Calculated properties

With r2SCAN shifted to the HSE06 gap, we obtain for CaLa2NpN4 (space group Fmm2) a refractive index at 589 nm for light polarized along a of 2.90, a refractive index for 589 nm light polarised parallel to the b-axis of 2.66 and a n (E ∥ c, λ = 589 nm) of 2.70.